Computed values

HSE06+D3 gives ordered Hg0.2Cd0.8Te (space group R3m) a net moment of 0.00 μB/atom.

r2SCAN meta-GGA predicts that TbFeGe2 (space group P21/m) (remark: 4f moments left out) has a net moment of 0.00 μB/atom.

r2SCAN meta-GGA predicts that Mn3Ni (space group P63/mmc) has a net moment of 0.89 μB/atom.

r2SCAN+rVV10 gives Ge3Se2S (space group C2/m) a net moment of 0.00 μB/atom.

r2SCAN+U predicts that PbCuF6 (space group P-1) has a net moment of 0.00 μB/atom.

r2SCAN meta-GGA gives Hf2ZrB6 (space group P6/mmm) a net moment of 0.00 μB/atom.

r2SCAN meta-GGA predicts that TiMoB2 (space group Amm2) has a net moment of 0.00 μB/atom.

r2SCAN meta-GGA predicts that Er2Fe2Ge2C (space group C2/m) (remark: 4f moments left out) has a net moment of 0.00 μB/atom.

r2SCAN+rVV10 predicts that K2LiInAs2 (space group Cmce) has a net moment of 0.00 μB/atom.

r2SCAN meta-GGA gives MnVTe3 (space group P-31c) a net moment of 1.21 μB/atom.

r2SCAN meta-GGA predicts that MnGaSi (space group I4/mmm) has a net moment of 0.00 μB/atom.

r2SCAN meta-GGA gives RbCu2S3 (space group Cmcm) a net moment of 0.00 μB/atom.

r2SCAN meta-GGA predicts that powellite (calcium molybdate) has a net moment of 0.00 μB/atom.

r2SCAN meta-GGA predicts that SrBe2N2 (space group I4/mcm) has a net moment of 0.00 μB/atom.

r2SCAN meta-GGA gives HoNiO3 (holmium nickelate) (space group Pnma) (remark: 4f moments left out) a net moment of 0.20 μB/atom.

r2SCAN meta-GGA gives RuTaO4 (space group Cmmm) (remark: the magnetic order is undecided) a net moment of 0.17 μB/atom.

r2SCAN meta-GGA gives L21 MgNi2Sn a net moment of 0.00 μB/atom.

r2SCAN+rVV10 predicts that Na2H4Te2O7 (space group P-1) has a net moment of 0.00 μB/atom.

r2SCAN meta-GGA gives Gd3InO6 (space group R-3) a net moment of 0.00 μB/atom.

r2SCAN+U predicts that CrNbO4 (space group I41md) has a net moment of 0.00 μB/atom.

HSEsol predicts that TlTmTe2 (space group R-3m) (remark: 4f moments left out) has a net moment of 0.00 μB/atom.

HSE06 hybrid DFT gives chalcopyrite CuInS2 (space group I-42d) a net moment of 0.00 μB/atom.

r2SCAN meta-GGA gives delafossite CuTaN2 (space group R-3m) a net moment of 0.00 μB/atom.

r2SCAN+rVV10 predicts that HgSnBi2 (space group P4/mmm) has a net moment of 0.00 μB/atom.